wurtzite AlN [P63mc], Ge on Al's site next to a vacancy of Al, charge -1, spin 1/2, about Cs symmetry, nucleus: N with 3 Al at 1.87 Å, with the most spin
functional: DFT-HSE06
smallest-magnitude principal value of the ¹⁴N hyperfine tensor: -8.17 MHz
nitrogen-14 hyperfine interaction tensor eigenvalue with the middle absolute value: -8.20 MHz
¹⁴N hyperfine A-tensor eigenvalue with the largest absolute value: 101 MHz
core spin-polarisation contribution to the ¹⁴N Fermi contact term: -36.2 MHz

beta-Si3N4 [P63/m], Hf on Si's site next to O on N's site, charge 0, spin 1/2, on the N site with 3 Si at a mean 1.73 Å, about Cs symmetry, nucleus: N with 3 Si at 1.73 to 1.75 Å, 3.21 Å from the atom with the most spin
functional: DFT-HSE06
remark: this charge is never the stable one
smallest-magnitude principal value of the ¹⁴N hyperfine tensor: 18.7 MHz
nitrogen-14 hyperfine interaction tensor eigenvalue with the middle absolute value: 18.9 MHz
¹⁴N hyperfine A-tensor eigenvalue with the largest absolute value: 22.4 MHz
core spin-polarisation contribution to the ¹⁴N Fermi contact term: -0.60 MHz

h-boron nitride, Mg_B–O_N center, at the measured lattice, charge +1, spin 1/2, about Cs symmetry, nucleus: N with 3 B at 1.44 to 1.45 Å, 2.43 Å from the atom with the most spin, mean of 2 alike, the higher in isotropic coupling's size of 2 such
functional: DFT-HSE06
smallest-magnitude principal value of the ¹⁴N hyperfine tensor: 3.53 MHz
nitrogen-14 hyperfine interaction tensor eigenvalue with the middle absolute value: 3.62 MHz
¹⁴N hyperfine A-tensor eigenvalue with the largest absolute value: 8.75 MHz
core spin-polarisation contribution to the ¹⁴N Fermi contact term: -1.55 MHz

alpha-gallium(III) nitride, Sn_Ga–F_i center, charge +1, spin 1/2, about C1 symmetry, nucleus: N with 3 Ga at 1.89 to 1.95 Å and 1 F at 2.16 Å, with the most spin
functional: DFT-HSE06
smallest-magnitude principal value of the ¹⁴N hyperfine tensor: -6.83 MHz
nitrogen-14 hyperfine interaction tensor eigenvalue with the middle absolute value: -7.00 MHz
¹⁴N hyperfine A-tensor eigenvalue with the largest absolute value: 110 MHz
core spin-polarisation contribution to the ¹⁴N Fermi contact term: -40.0 MHz